Simulation summary

Formula, Space group, System, Theory, Remark, Specific surface energy [J/m^2]
Ta6Mo5Co, "Immm, orthorhombic", "(001)-oriented surface, 20.2 Å film", HISS, doubtful: it includes the strain energy of another functional's geometry, 3.35
In4GaTe5, "Immm, orthorhombic", "(010)-oriented surface, 9.2 Å film", HSE12s, doubtful: it includes the strain energy of another functional's geometry, 0.19